Simulation summary

formula; symmetry; case; method; remark; result; measured
HfSn3Te8; P-3m1; -; r²SCAN; -; computed band gap 0.0 eV; -
CMo2NTi2; I-4m2; at 6 GPa; GGA-PBEsol; -; density of states within about 0.2 eV of the Fermi level 0.793 states/eV per atom; -
CSi3; P3m1; uniaxial [0001] strain of -1.2%; GGA-PBE; -; "density of states within about 0.2 eV of the Fermi level 0.200 states/eV per atom; mean Fermi velocity 4.597 10⁵ m/s; uniaxial stress, positive in tension -3.270 GPa"; -
O6Si2Sn; C2; at 3 GPa; HSE06@PBE; -; computed band gap 5.3 eV; -
HfO5W; Pmc2_1; -; GGA-PBEsol; doubtful; hole mass (harmonic mean over directions) 5.234 m_e; -
AlAsBN; R3m; -0.75% equibiaxial strain in (0001); r²SCAN; -; volume 12 Å³/atom; -
InN6Sc5; C2/m; -; GGA-PBEsol; -; mean electron mass 0.32 m_e; -
Pt3Se5Te; P3m1; +4.5% equibiaxial strain in (0001); MS2; doubtful: the average over energy may be far from the value at the Fermi level itself, and can even change the other way; density of states within about 0.2 eV of the Fermi level 0.253 states/eV per atom; -
ordered Ba0.5Ca1.5AlNbO6; I4mm; -; GGA-PBEsol; doubtful; hole mass (harmonic mean over directions) 1.364 m_e; -
Ag9AuInSn; P4mm; +2% [001] uniaxial strain, lateral dimensions fixed; r²SCAN; -; "density of states within about 0.4 eV of the Fermi level 0.288 states/eV per atom; energy relative to the unstrained cell 2.955 meV/atom; uniaxial stress, positive in tension 2.314 GPa"; -
D03 GaMn3; -; -1% equibiaxial strain in (001); GGA-PBE; not the ground state; "density 8.210 g/cm³; mean distance to the nearest neighbour 2.489 Å; shortest distance from Mn to its first shell of neighbours 2.489 Å; longest distance from Mn to its first shell of neighbours 2.489 Å; strain normal to the (001) plane 1.733 %"; unstrained GaMn3 (tetragonal, I4/mmm): density 7184 kg/m³ (300 K, from X-ray cell)
1T-ZrSe2; P-3m1; -; SevenNet-0 (machine-learned potential); doubtful: it includes the strain energy of another functional's geometry; energy of formation -1.3 eV/atom; -
half-Heusler HfPdSn; F-43m; -; r²SCAN; -; computed smallest direct gap 1.563 eV; -
PbSeSnTe; P2_1/m; +2.4% equibiaxial strain in (100); GGA-PBEsol; -; "lattice constant a 8.609 Å; lattice constant b 4.478 Å; lattice constant c 12.72 Å; density 7.214 g/cm³; mean distance to the nearest neighbour 3.031 Å; shortest distance from Te to its first shell of neighbours 3.097 Å"; -
F4KMnNa; I4mm; -; r²SCAN; doubtful: it includes the strain energy of another functional's geometry; energy of formation -2.9 eV/atom; -
SSeTi; -; isolated sheet, in-plane uniaxial ε = -1.2%, ⊥ shortest lattice translation; PET-OMat-S (machine-learned potential); -; "energy relative to the unstrained cell 0.983 meV/atom; uniaxial stress, positive in tension -0.763 N/m"; -